formula & symmetry & system & functional & remark & mean atomic volume [Å^3/atom] \\
\hline
Li₃PSe₄ & I4̄2m & - & LDA+U & - & 21.4 \\
SrNiZnGe2 & I4mm & - & r²SCAN+rVV10 & - & 18.7 \\
HfTi2ZrO8 & Imm2 & - & DFT (r2SCAN) & - & 11.5 \\
MgSb₂F₈ & C2/m & - & DFT (LDA) & doubtful: it relaxed to a cell whose proportions differ from the given one's by over 8% & 13.5 \\
Ge₅C & P3m1 & - & DFT (r2SCAN) & - & 19.2 \\
Zr3Mo3N4 & R32 & - & DFT (r2SCAN) & - & 12.7 \\
N & C222₁ & at 2 GPa & r²SCAN+D3(BJ) & doubtful: two programs disagree under rVV10 & 16.2 \\
Hg₂SeTe & P3m1 & +0.75% uniaxial strain parallel to [11̄00] & Stillinger-Weber (force field) & - & 30.9 \\
Cd₃Hg₂SeTe₄ & R3m & biaxially strained by -1.6% in the (101̄0) plane & Stillinger-Weber (force field) & - & 32.0 \\
SnC₂N₂Se₂ & P1̄ & - & rVV10 & - & 21.4 \\
Sr4Zn2SbAsBi2 & Cm & - & r²SCAN+D3(BJ)-ATM & - & 31.9 \\
ZnCdSn₂P₃Sb & P1 & - & DFT (r2SCAN) & - & 26.1 \\
ZrAlB4 & Pmma & 2 + 2 superlattice & DFT (r2SCAN) & - & 9.4 \\
SnMoS₄ & Cm & - & rVV10 & - & 21.4 \\
InGa3As4 & Pmm2 & +0.5% biaxial strain in the (010) plane & r²SCAN+D4 & - & 24.0 \\
Cu₄SiGeS₄Te₂ & Cm & - & DFT (PBEsol) & - & 20.0 \\